Compound, Space group, Functional, m_e* [m0]
KScTi2O6, I-42m, PW91, 1.29
monoclinic yttrium tantalate, C2/m, PBE, 1.09